{"formula": "NbSn2Se3S3", "sg": "Cm", "xc": "r2SCAN+D3(BJ)-ATM", "cell volume per atom [Å³ per atom]": 24.4}
{"formula": "Na2LiTlCl6", "sg": "R3", "case": "neutral sodium monovacancy (site 2 of 2), 40-atom simulation cell, with respect to the elemental phases", "xc": "MACE-MPA-0 (machine-learned potential)", "energy of formation [eV]": 3.68}
{"formula": "YWN3", "sg": "Ama2", "case": "(100) surface plane, film 3.7 angstroms in thickness", "xc": "HSEsol", "calculated smallest valence-to-conduction band gap at the same k-point [eV]": 2.403}
{"formula": "Co3Ni3GeSi5", "sg": "Pmm2", "xc": "SCAN+rVV10", "remark": "doubtful: it includes the strain energy of another functional's geometry", "enthalpy of formation [eV atom⁻¹]": -0.38}
{"formula": "YHf2Rh3", "sg": "P4/mmm", "case": "neutral rhodium-on-hafnium antisite, 24-site supercell", "xc": "r2SCAN+SOC", "DOS near EF (about ±0.4 eV) [states/eV per atom]": 0.674}
{"formula": "Ba3FeSb2O6", "sg": "P-3m1", "case": "(10-10) surface, 15.0 Å film", "xc": "DFT (r2SCAN)", "remark": "not the ground state", "surface energy per unit area [J m-2]": 0.47}
{"formula": "Li2AgAsSe3S", "sg": "Cm", "xc": "PET-MAD-S 1.6 (machine-learned potential)", "enthalpy of formation [eV atom⁻¹]": -0.62}
{"formula": "GaAl4P2As3", "sg": "R3m", "case": "(11-20) surface, 4.0 Å film", "xc": "rMGGAC", "ionization potential (IP) [eV]": 6.26}